r2SCAN+rVV10 predicts that the etch step (*O)Si(OH)3 + H2O(g) + H2O(g) → *OH + H2O(g) + Si(OH)4(g) (H2O breaking the last Si-O back bond, with a second H2O as the proton's relay; once the site has reacted with 1 H2O) on amorphous SiO₂ (4.1 OH/nm²) (Si site with initial Si–O bond lengths of 1.61, 1.62, 1.63 and 1.64 Å, cell area 1.45 nm²) (remark: one patch of a glass that a learned potential made; one site of one small amorphous model; the surface is metastable, as it has a lower form) has a ZPVE correction to the activation barrier from the adsorbed state of -0.06 eV, a ZPE correction to the transition-state energy (vs. separated reactants) of 0.16 eV, a zero-point-energy correction to the reactant co-adsorption energy before reaction of 0.21 eV and a zero-point vibrational energy correction to the overall reaction energy, separated reactants to separated products of -0.01 eV.
r2SCAN+rVV10 predicts that the etch step I(g) → I (on its neighbour Si and a further Si), with the surface's Si-Si parted (the first reaction of I• near the Si-Si back bond of (*Si)2(*SiH)SiI) on silicon (100)-(2×1) with a single hydrogen on each dimer atom (1.18 nm² surface cell) (remark: the gas has taken charge in one state, which semilocal DFT tends to put too low; the saddle may be that of another motion) has a ZPVE correction to the activation barrier from the adsorbed state of -0.02 eV.
r2SCAN+rVV10 predicts that the reaction Al(CH3)2* → AlCH3* + CH3* (decomposition of an adsorbed fragment; the group's CH3 moves to a surface Ge atom that is three or more bonds from its site, and its Al atom bonds to a surface Ge atom that is bonded to its site) at neighbouring atoms of two dimers in one row (Ge-Al(CH3)2 and Ge-CH3) on otherwise clean Ge(001)-2×1 (2.56 nm² cell) (remark: the surface rearranged as it relaxed) has a ΔZPE(Ea) from an intermediate state of -0.03 eV.
r2SCAN+rVV10 predicts that the etch step (*N)SiF3 + H2S(g) → *NH + SiF3(SH)(g) (H2S breaking the last Si-N back bond; once the site has reacted with 2 HF; the site also has a dative bond) on β-Si₃N₄(0001) with surface group densities of 6.0 nm⁻² for NH₂ and 6.0 nm⁻² for NH (1.50 nm² surface cell) (remark: other bonds change too; the reference surface relaxed to a lower form) has a change in zero-point energy from the adsorbed reactant to the transition state of -0.07 eV, a zero-point energy correction to the TS energy with respect to the isolated reactants of -0.01 eV and a zero-point contribution to ΔE_rxn from separated reactants to separated products of 0.11 eV.